Simulation summary

At the DFT (r2SCAN) level, K8Cr4UO18(NO3)2 in P-1 shows a ratio of bulk modulus to shear modulus of 2.00, a compressional wave velocity of 3.73 km/s, a S-wave velocity V_S of 2.04 km/s, an average sound velocity of 2.28 km/s, a T_D of 269 K and a minimum lattice thermal conductivity of 0.69 W/m·K.
According to DFT (r2SCAN), NaBi3O4Cl2 in Amm2, no. 38 has a Bi 6s PDOS per atom integrated over occupied states of 1.7, an occupied Bi 6s band centre relative to the VBM of -8.02 eV, a Bi 6p PDOS per atom integrated over occupied states of 1.4, an occupied Bi 6p band centre relative to the VBM of -3.07 eV, an O 2p PDOS per atom integrated over occupied states of 5.0 and an occupied O 2p band centre relative to the VBM of -2.17 eV.
At the DFT (r2SCAN) level, CaCu2Sb2 (calcium copper antimonide) in P4/nmm, no. 129 shows a first-neighbor distance r(Cu–Sb) of 2.51 Å and a first-neighbor distance r(Ca–Sb) of 3.32 Å.
According to DFT (r2SCAN), intermetallic K6Na14MgTl18 in Pm-3, no. 200 has a ratio of bulk modulus to shear modulus of 1.33, a compressional wave velocity of 2.53 km/s, a S-wave velocity V_S of 1.55 km/s, an average sound velocity of 1.71 km/s, a T_D of 163 K and a minimum lattice thermal conductivity of 0.32 W/m·K.